First-principles data

Formula; Case; Method; Remark; Result
free-standing (101) slab of tetragonal (P42/nmc) Hf0.5Zr0.5O2 with 5 cation layers; indexed on a 3.6 × 3.6 × 5.2 Å cell, Hf and Zr in alternate planes, with 4 × (O replaced by NH) on each face per 45 Å² cell; one-shot HSE06 on r²SCAN+rVV10 orbitals and geometries; "this method missed its lab check; sensitive to the arrangement of H; the k-mesh can miss a band edge"; "IE from the bulk valence band edge (higher-E_vac face) 6.73 eV; ionisation potential from the bulk valence band maximum at the lower-vacuum-level face 6.66 eV"
m-HfO2 (001) slab in vacuum (P21/c, 3 cation layers); bare; r²SCAN+rVV10; "not checked against measurements; it may have no barrier to the lower form; only metastable; the k-mesh can miss a band edge"; "ionisation energy on the higher-vacuum-level side 7.39 eV; IE (lower-E_vac face) 7.16 eV; electron affinity (EA) at the higher-vacuum-level face 3.29 eV; electron affinity of the surface with the lower vacuum level 3.06 eV; calculated electronic band gap (counting any surface states) 4.10 eV"
unsupported (111) nanosheet comprising 8 cationic layers of orthorhombic Pca21-ZrO2; polar axis c, with 4 H2O taken up on each face per 46 Å² cell; one-shot HSE06 on r²SCAN+rVV10 orbitals and geometries; "this method missed its lab check; some molecules are loosely bound and turn easily; sensitive to the arrangement of H; the k-mesh can miss a band edge"; "ionisation potential from the bulk valence band maximum at the positively polarised face 5.37 eV; bulk-referenced IP on the negative side of the polarization 9.59 eV"